{"compound": "wurtzite gallium(III) nitride", "space_group": "P6_3mc", "system": "Rh dopant on a Ga site, charge +1, spin 1/2, about C1 symmetry, nucleus: N with 3 Ga at 1.94 to 1.99 Å and 1 Rh at 1.98 Å, 1.98 Å from the atom with the most spin", "method": "HSE06", "isotropic part of the nitrogen-14 hyperfine tensor [MHz]": 17.3, "¹⁴N dipolar HFCC A_dip (A∥ = A_iso + 2A_dip) [MHz]": 7.28, "¹⁴N NQCC [MHz]": 1.54, "asymmetry of the EFG tensor": 0.19, "net unpaired spin inside the atomic Voronoi polyhedron [electrons]": 0.128, "PAW-sphere s spin population of the atom [electrons]": 0.007}
{"compound": "2H-aluminum nitride", "system": "pair made of a Zr dopant on an Al site and a Ge dopant on an Al site, charge -1, spin 1/2, about Cs symmetry, nucleus: N with 3 Al at 1.85 to 1.89 Å and 1 Zr at 2.14 Å, 2.14 Å from the atom with the most spin, mean of 2 alike", "method": "DD-PBE0 on HSE06 geometries", "isotropic part of the nitrogen-14 hyperfine tensor [MHz]": 0.29, "¹⁴N dipolar HFCC A_dip (A∥ = A_iso + 2A_dip) [MHz]": 1.51, "¹⁴N NQCC [MHz]": -0.85, "net unpaired spin inside the atomic Voronoi polyhedron [electrons]": 0.042}
{"compound": "cubic boron nitride", "system": "B-on-N antisite defect, charge +3, spin 1/2, about C1 symmetry, nucleus: N with 4 B at 1.55 to 1.58 Å, 2.02 Å from the atom with the most spin", "method": "PBEsol on HSE06 geometries", "remark": "this charge is never the stable one", "isotropic part of the nitrogen-14 hyperfine tensor [MHz]": 26.7, "¹⁴N dipolar HFCC A_dip (A∥ = A_iso + 2A_dip) [MHz]": 6.25, "¹⁴N NQCC [MHz]": 0.79, "net unpaired spin inside the atomic Voronoi polyhedron [electrons]": 0.105}
{"compound": "β-silicon nitride", "system": "Ag dopant on a Si site, charge 0, spin 3/2, about Cs symmetry, nucleus: N with 2 Si at 1.71 Å and 1 Ag at 2.05 Å, 3.07 Å from the atom with the most spin", "method": "DD-PBE0 on HSE06 geometries", "isotropic part of the nitrogen-14 hyperfine tensor [MHz]": 15.6, "¹⁴N dipolar HFCC A_dip (A∥ = A_iso + 2A_dip) [MHz]": 6.28, "¹⁴N NQCC [MHz]": 2.69, "net unpaired spin inside the atomic Voronoi polyhedron [electrons]": 0.480}